Computed values

W5Se2 [I4/mmm]
functional: LDA (VWN)
density of states within about 0.2 eV of the Fermi level: 0.560 states/eV per atom

trigonal Sn$_{2}$ZrS$_{3}$Te$_{3}$ [P3m1, #156], -0.8% axial strain in the [11$\bar{2}$0] direction
functional: r²SCAN+rVV10
density of states within about 0.2 eV of the Fermi level: 0.207 states/eV per atom
energy relative to the unstrained cell: 0.506 meV/atom
uniaxial stress, positive in tension: -0.639 GPa

orthorhombic LaPtAlGe [Cmcm, #63]
functional: vdW-DF3-opt2
density of states within about 0.2 eV of the Fermi level: 0.630 states/eV per atom

cubic CrMn$_{2}$Cu [Fm$\bar{3}$m, #225]
functional: GGA-PBEsol
remark: doubtful
density of states within about 0.2 eV of the Fermi level: 0.587 states/eV per atom
mean Fermi velocity: 2.042 10⁵ m/s
spin polarisation near the Fermi level: -50.22 %
largest spin moment on one atom: 2.168 μB

tetragonal Ti$_{2}$Fe$_{3}$Al [P4/mmm, #123], +2% axial strain in the [001] direction
functional: optB88-vdW
density of states within about 0.2 eV of the Fermi level: 0.905 states/eV per atom

orthorhombic Ca$_{3}$LaSe$_{4}$ [Cmmm, #65]
functional: r²SCAN
density of states within about 0.2 eV of the Fermi level: 0.276 states/eV per atom

rhombohedral SmAlH$_{6}$ [R$\bar{3}$m, #166]
functional: TASK
density of states within about 0.2 eV of the Fermi level: 0.559 states/eV per atom
spin polarisation near the Fermi level: 100 %
largest spin moment on one atom: 5.043 μB

hexagonal YNi$_{2}$Ga [P6$_{3}$/mmc, #194], (0001)-plane biaxial strain: -1.5%
functional: r²SCAN
density of states within about 0.2 eV of the Fermi level: 0.558 states/eV per atom
energy relative to the unstrained cell: 6.553 meV/atom
mean in-plane stress, positive in tension: -4.049 GPa